First-principles data

1. PtSi [Pnma], MnP-type structure, axes b < a < c, in tension along [001], other stresses relaxed: r2SCAN (remark: in r2SCAN the structure is unstable, or nearly so, even before it's strained) tensile stress (true) at 12.5% extension 16.3 GPa, tensile stress (true) at 13.1% extension 16.3 GPa
2. amorphous SiO2 with 4.1 OH groups/nm², C atom (in a molecule with no bond to the surface; bonded to 3 H and C; one of 2 alike) of intact adsorbed HNEt2, surface concentration Γ = 0.69 nm⁻²: r2SCAN ΔSCF on r2SCAN+rVV10 geometries (remark: not checked against measurements; one small patch, and a learned potential made the glass; the surface is metastable, as it has a lower form; at best metastable, as a reacted form is lower) core-level C 1s binding-energy shift (relative to C bonded to 3 H and C in gaseous HNEt2) -0.46 eV, initial-state part of the C 1s shift (relative to C bonded to 3 H and C in gaseous HNEt2) 0.41 eV, final-state (screening) part of the C 1s shift (relative to C bonded to 3 H and C in gaseous HNEt2) -0.87 eV
3. HfZrO4 [Cmmm, #65], Cu_Hf defect: HSE06 (remark: this method missed its lab check on levels) emission linewidth at 300 K for hole capture by the -3 charge state 0.69 eV
4. a-GaZnO (Ga:Zn = 1:1), O atom (neighbours Zn at 1.88 Å (which has 4 O), Ga at 1.88 Å (4 O), Zn at 2.07 Å (3 O), Zn at 2.25 Å (4 O); 2.67 Å from the defect) at interstitial H (charge -1; as H on metal; nearest metals Zn at 1.6 Å, Zn at 1.8 Å, Ga at 2.9 Å, Zn at 3.2 Å and Zn at 3.3 Å): r2SCAN (remark: such values missed their lab check; a learned potential made the glass; usually not the lowest form at this charge; the sign means little, as η is near 1) ¹⁷O quadrupole coupling constant (C_Q) 4.09 MHz, quadrupole asymmetry parameter η 0.97
5. vapor-phase ligand metathesis of AlH(CH3)2 with TiCl4 giving AlH(CH3)Cl and Ti(CH3)Cl3: r2SCAN-D4//ωB97X-D3(BJ) (remark: not checked against measurements; DFT didn't confirm the whole path; the saddle lies below the separated products; a lower saddle may exist; part of the path wasn't followed, so the barrier may be higher) activation enthalpy ΔH‡ at 298 K relative to separated reactants (singlet pathway) -8.0 kJ/mol
6. bare rutile SnO2(110), ordered monolayer of the phosphonic acid C6H2F5O3P (R-PO(OH)2 → RPO3H* + H*, R = pentafluorophenyl, H* on a surface anion), 1.86 molecules per nm², 2 per cell: r2SCAN+rVV10 on rev-vdW-DF2 geometries (remark: this kind of calculation missed its lab check; sensitive to the slab's thickness; such changes were mostly too negative; protons moved, so the layer isn't quite the equation's product) work function shift relative to the uncoated surface, from the vacuum potential step in the absence of band bending -0.07 eV
7. amorphous In-Ga oxide (In:Ga = 2:1), Ga atom (with a share of the trapped electrons; neighbours O at 1.88, 1.92 and 1.96 Å; nearest metal In at 2.77 Å; 1.6 Å from the defect) at an O vacancy (charge 0; the missing O was bonded to 2 In and 1 Ga; nearest metals Ga at 1.6 Å, In at 2.0 Å, In at 2.6 Å, In at 3.1 Å and In at 3.4 Å): LAK on r2SCAN geometries (remark: such values missed their lab check; a learned potential made the glass) C_Q(⁷¹Ga) -17.2 MHz, quadrupole asymmetry parameter η 0.67
8. bixbyite Y2O3, O_i defect, total magnetization (μB): 0 for q = +2, 1 for q = +1: r2SCAN (remark: one charge would lose its carrier to a band) generalized coordinate change ΔQ, charge states +2/+1 7.52 amu^½ Å, largest atomic displacement between the +2 and +1 charge states 1.27 Å
9. α-Ge, As_Ge–V_Ge complex, energetically preferred configuration in each charge state: HSE06 lowest principal value of the force dipole tensor at defect charge q = 0 (positive when it dilates the crystal) -17.7 eV, intermediate principal elastic dipole component, charge 0 (sign convention: positive = expansive) -6.4 eV, highest principal component of the elastic dipole tensor, P_max (charge state 0, positive for expansion of the host) 1.3 eV
10. reaction Ir(EtCp)(cod)* + O* → Ir(cyclo[C(CHCH3)CHCHCHCH])(cod)* + OH* on Ir(211) precovered with 7.7 O per nm², 1.82 nm² cell, cod: 1,5-cyclooctadiene: rev-vdW-DF2 TS C···H distance (bond cleavage) 1.32 Å, d(H–O) at the transition state for the incipient bond 1.30 Å, magnitude of the TS imaginary frequency with the slab atoms held fixed 1207 cm^-1, net QTAIM charge on the adsorbate in the transition state 0.29 e, ZPE correction to the forward barrier -0.13 eV
11. ZB GaAs, Ta_Ga defect, q = +2, no scattering by free electrons or holes: HSE06 (partly with r2SCAN force constants) + T-matrix and Boltzmann transport (remark: the same calculation in r2SCAN missed its lab check on dopants that give free carriers; the defect's scattering is probably a little low; from a small supercell, whose images affect the defect strongly) threshold defect concentration (10% decrease in lattice thermal conductivity κ_lat, 300 K) 5.2e+18 cm^-3, threshold defect concentration (50% decrease in lattice thermal conductivity κ_lat, 300 K) 7.6e+19 cm^-3
12. zb-BeO:Mg with Mg on 41.7% of cation sites, no applied stress, one SQS realization with cell contents Be28Mg20O48: r2SCAN (remark: not checked against measurements) unit-cell parameter a 4.117 Å
13. MgO [Fm-3m, #225], Ga_Mg–Ga_Mg complex, charge 0, atom: Ga with 6 O at 2.23 to 2.39 Å, part of the defect: r2SCAN net Bader charge on Ga in the ground state 0.75 e
14. diamond cubic Si, Bi_Si–Si_i complex, total magnetization (μB): 0 for q = +3, 1 for q = +2: DD-r2SCAN (remark: one charge is never the lowest (negative U); the pair isn't bound at some charges) generalized coordinate change ΔQ, charge states +3/+2 2.94 amu^½ Å, largest atomic displacement between the +3 and +2 charge states 0.48 Å
15. a Si vacancy near the interface of Al2O3 on Si(001), 1.8 Å into the Si from interface 2, the lower (001) face of Si against Al2O3, at a site bonded to 4 Si: TASK (remark: one site in one model; a nearby site is lower; a lower state of another sort isn't counted; the defect moves or rebonds away from this site; includes a wider rearrangement of the stack; the carrier is trapped on other atoms nearby; the same calculation in HSE06 missed its lab check) U_eff = E(q+1) + E(q−1) − 2E(q) at q = 0 2.45 eV, U_eff = E(q+1) + E(q−1) − 2E(q) at q = -1 0.02 eV
16. monoclinic HfO2 [P21/c], Lu on Hf's site next to Ti on Hf's site, charge +2, spin 3/2, about C1 symmetry, nucleus: O with 2 Hf at 2.17 to 2.19 Å, 1 Ti at 2.21 Å and 2 O at 2.47 to 2.48 Å, 2.47 Å from the atom with the most spin: PBEsol on HSE06 geometries a_iso(¹⁷O) -7.11 MHz, axial component of the ¹⁷O hyperfine tensor, (A∥ − A_iso)/2 -25.4 MHz, ¹⁷O quadrupolar coupling constant C_Q -7.92 MHz, site spin magnetisation (Voronoi-cell integration) 0.528 electrons
17. wurtzite AlN, Mg_Al–Y_Al complex, energetically preferred configuration in each charge state: HSEsol (remark: not checked against measurements) Ω_rel for q = -1 with E_F at the valence-band maximum 16.7 Å³, relaxation volume of the defect with charge -1, electron chemical potential at the CBM 9.9 Å³, dE_f/dε_∥ ((001) biaxial strain, tension positive, charge state -1, E_F = E_VBM) -544 meV/%, strain sensitivity of the defect formation energy under [100] uniaxial tensile stress, signed minimum over orientations (q = -1, Fermi level at VBM) -200 meV/%, strain coefficient of the formation energy (tension positive) for uniaxial loading along [100] with free lateral relaxation, most positive over orientations, charge -1, Fermi level at E_V -187 meV/%
18. monocation [La(H2PO4)2(H2O)6]⁺ in water solution, square antiprismatic, singlet, ligand bound by 2 phosphoryl O, protonated at phosphoryl O ×4; ligand, in any protonation state: phosphate: ωB97M-V/SMD//B3LYP-D4 with 12 explicit outer waters Σq_IAO(outer H2O) 0.36 e
19. cubic diamond (C), Au_C defect, total magnetization (μB): 2 for q = -1, 1 for q = -2: DD-r2SCAN (remark: such values missed their lab check) vertical emission energy for recombination of a conduction band electron with the defect in charge state -1 0.63 eV, vertical optical ionization energy, electron to the conduction band, initial charge state -2 0.94 eV, E_em^vert (h⁺ capture, initial q = -2) 4.64 eV, vertical optical transition energy for hole ionization at q = -1 4.95 eV
20. SiHI2/RhSi(011) (MnP-type, b < a < c setting, Si-terminated) with 12.6 Si/nm² preadsorbed, surface cell area 1.58 nm²: rev-vdW-DF2 (remark: this method missed its lab check on clean surfaces; an adsorbed state may be short-lived; the search may have missed a lower arrangement of the layer) change in adsorption energy relative to the clean surface (positive = weaker binding) 0.80 eV
21. N-vacancy center plus extra Cl in the near-interface region of the Si3N4/Si(001) structure, depth in Si = 0.1 Å, relative to interface 1: HISS (remark: one site in one model; one charge is only metastable; includes a wider rearrangement of the stack; the same calculation in HSE06 missed its lab check) trap energy E_T − E_V for the -1/-2 transition, referenced to the Si valence band 1.90 eV
22. zinc-blende AlAs [F-43m, #216], B_As defect, net charge -2 e: PBEsol (partly with r2SCAN force constants) + T-matrix (remark: not checked against measurements; the defect's scattering is probably a little low; a charged defect's resonance can depend on the cell's size) lowest resonant phonon-scattering frequency, sharp or broad, from the scattering phase shifts 4.0 THz
23. AbC AcB-stacked PtSSe on PtSe2, with PtSSe ordered S-Pt-Se from the bottom, stacking sequence read from the bottom up, capital letters denote anions, lattice-matched by strain: optB86b-vdW (remark: not checked against measurements; sensitive to the choice of valence shells) interlayer spacing d (between the facing atomic planes) 2.775 Å
24. the reaction Zr(N(CH3)2)4* + H* → Zr(N(CH3)2)3* + HN(CH3)2* on Al-terminated D023-ZrAl3(110): rev-vdW-DF2 (remark: this method puts whole depositions too far uphill) reaction energy E_rxn, non-interacting separate adsorbates -0.47 eV
25. gaseous SiCl(NH3), name: amminechlorosilicon: G0W0@ωB97X-D3(BJ)//ωB97X-D3(BJ) (remark: not checked against measurements) BE of occupied level 7 (levels counted from the highest, degeneracies grouped) 16.2 eV, BE of occupied level 8 (levels counted from the highest, degeneracies grouped) 16.6 eV, BE of occupied level 9 (levels counted from the highest, degeneracies grouped) 18.9 eV, BE of occupied level 10 (levels counted from the highest, degeneracies grouped) 24.1 eV, BE of occupied level 11 (levels counted from the highest, degeneracies grouped) 30.0 eV
26. Mo3Si(110) surface reaction SiCl4* → SiCl3* + Cl* (Si-terminated slab, 5.9 at./nm² of preadsorbed Si), surface cell area 1.35 nm²: harmonic transition-state theory on rev-vdW-DF2 (remark: this method missed its lab check on clean surfaces' barriers) lg(k_fwd/s⁻¹) at 200 °C 0.6, lg(k_fwd/s⁻¹) at 300 °C 2.6, lg(k_fwd/s⁻¹) at 400 °C 4.1, common logarithm of the rate constant of the back reaction in s⁻¹ per site, at 300 °C and unit coverages 2.2, log10 of the fraction of gas-phase collisions with the surface that lead to reaction at 300 °C -9.8
27. transition state for gas-phase oxidative addition of CH3OH to IrCl(CO)2 to give IrH(CH3O)Cl(CO)2, on the S = 0 spin surface: ωB97X-D3(BJ) imaginary frequency magnitude 1168 cm^-1, sum of Hirshfeld charges on the atoms of the first reactant 0.06 e
28. gaseous La(vinyl)3, name: trivinyllanthanum: binary-encounter-Bethe (BEB) theory on G0W0 levels//ωB97X-D3(BJ) (remark: not checked against measurements) maximum total electron ionization cross section σ_max 22.8 Å², electron energy at the ionization cross section maximum 67 eV
29. a-InGaO (In:Ga = 1:2), O vacancy holding one H (charge 0; as H on metal; the missing O was bonded to 3 Ga; nearest metals Ga at 1.6 Å, Ga at 1.9 Å, Ga at 2.3 Å, In at 3.3 Å and In at 3.7 Å): r2SCAN (remark: not checked against measurements; a learned potential made the glass; it may ionize in a larger cell; this form is never the stable one in HSE06) rms width of the whole ESR spectrum from In, Ga and H hyperfine coupling 82.0 mT, root-mean-square width of the entire electron spin resonance spectrum arising from indium, gallium and hydrogen hyperfine interactions (neglecting the nucleus that broadens it most) 38.5 mT, effective fraction of the ~180-atom cell over which the spin is delocalised (participation ratio) 0.042
30. aqueous Ti-O scission with HF as the etching species (Ti(OH)3-OTi(OH)3 cluster for TiO2), 3 added explicit waters, c(etchant) = 1 mol/L, via initial addition of the new group to the metal: ωB97M-V/SMD//B3LYP-D4 (remark: this method missed its lab check; includes the metal's uptake of water; the metal may hold too few waters; forms with a further bridge, which can be much lower, were left out) Gibbs free energy of the reactant complex relative to the separated reactants at 25 °C -7.7 kJ/mol, relative Gibbs energy of TS1 (Ti-F bond forming and H transfer, 25 °C, separated reactants taken as zero) 6.5 kJ/mol, intermediate free energy referenced to the free reactants (bond not yet broken, entering group other than water bonded to the metal, 25 °C) -42.9 kJ/mol, Gibbs energy of the Ti–O cleavage transition state (TS2) at 25 °C measured from the reactants at infinite separation 1.6 kJ/mol, relative Gibbs energy of the post-reaction complex (25 °C, separated reactants as zero) -4.6 kJ/mol
31. hexagonal La2O3 [P-3m1, #164], N_O–V_La complex, charge -3, spin 1/2, on the O site with 6 La at a mean 2.73 Å, about C1 symmetry, nucleus: O with 3 La at 2.28 to 2.31 Å, 3.44 Å from the atom with the most spin, mean of 2 alike: r2SCAN on HSE06 geometries (remark: the sign means little, as η is near 1) ¹⁷O quadrupolar coupling constant C_Q 1.05 MHz
32. V_O–N complex near the a-HfO2/a-SiO2 interface, 2.7 Å deep in a-HfO2, measured from interface 1: TASK (remark: one site in one model; the glass itself may hold the carrier; includes a wider rearrangement of the stack; the same calculation in HSE06 missed its lab check) defect level (+3/+1) above E_V of a-HfO2 0.68 eV